| Compound | Space group | System | Theory | Remark | Result |
|---|---|---|---|---|---|
| BST50 (BaSrTi2O6) | Fm-3m | +3% biaxial strain in the (001) plane | rigid-ion Morse (force field) | - | energy relative to the unstrained cell 14.69 meV/atom; mean in-plane stress, positive in tension 6.026 GPa |
| CoMnB4 | Pmm2 | +2.4% biaxial strain in the (001) plane | DFT (PBEsol) | doubtful | energy relative to the unstrained cell 16.63 meV/atom |
| MgO | Fm-3m | -1.6% biaxial strain in the (111) plane | rigid-ion Morse (force field) | - | energy relative to the unstrained cell 5.460 meV/atom; mean in-plane stress, positive in tension -5.892 GPa |
| Zr3HfO8 | P-4m2 | +2.25% shear strain between [001] and [110] | MACE-MPA-0 (machine-learned potential) | - | energy relative to the unstrained cell -1.232 meV/atom; shear stress -0.221 GPa |
| Sc3Ta3Al2N2 | Amm2 | +1% uniaxial strain along [100] | MACE-MPA-0 (machine-learned potential) | - | energy relative to the unstrained cell 0.732 meV/atom; uniaxial stress, positive in tension 1.492 GPa |
| Co2PtSnO4 | C2/m | +1.6% biaxial strain in the (001) plane, other dimensions held | DFT (PBEsol) | doubtful | energy relative to the unstrained cell 7.935 meV/atom |
| chalcopyrite CuInSe2 | I-42d | +1.5% biaxial strain in the (001) plane | DFT (PBEsol) | - | energy relative to the unstrained cell 2.027 meV/atom; mean in-plane stress, positive in tension 0.903 GPa |
| NbTaC | P-3m1 | -1.5% biaxial strain in the (11-20) plane | DFT (r2SCAN) | doubtful | energy relative to the unstrained cell 9.935 meV/atom |
| HZO (HfZrO4) | P-4m2 | +2.4% biaxial strain in the (001) plane, other dimensions held | PET-OMat-S (machine-learned potential) | - | energy relative to the unstrained cell 22.33 meV/atom; mean in-plane stress, positive in tension 12.33 GPa |
| Sn2S3Se | Pmc21 | -2% uniaxial strain along [010] | SevenNet-0+D3(BJ) (machine-learned potential) | - | energy relative to the unstrained cell 2.448 meV/atom; uniaxial stress, positive in tension -1.638 GPa |
| Ni2PCl | P-4m2 | +2% biaxial strain in the (001) plane | WC | - | energy relative to the unstrained cell 4.789 meV/atom; mean in-plane stress, positive in tension 2.344 GPa |
| C15 NbCo2 | Fd-3m | +2% biaxial strain in the (001) plane, other dimensions held | PET-MAD-S 1.6 (machine-learned potential) | - | energy relative to the unstrained cell 14.66 meV/atom; mean in-plane stress, positive in tension 9.074 GPa |
| Ag3As | Pmm2 | +2% biaxial strain in the (001) plane | PET-MAD-S 1.6 (machine-learned potential) | - | energy relative to the unstrained cell 4.560 meV/atom; mean in-plane stress, positive in tension 1.819 GPa |
| YTaBr7Cl | P1 | +2.4% biaxial strain in the (100) plane, other dimensions held | PBE+D3(BJ) | - | energy relative to the unstrained cell 2.034 meV/atom; mean in-plane stress, positive in tension 0.503 GPa |
| SnSi3Ge4 | Amm2 | +3.6% shear strain between [100] and [001] | DFT-LDA | - | energy relative to the unstrained cell 4.962 meV/atom; shear stress 1.968 GPa |
| ZnMgO2 | P4/mmm | +3% biaxial strain in the (001) plane | LAK | - | energy relative to the unstrained cell 12.72 meV/atom; mean in-plane stress, positive in tension 7.228 GPa |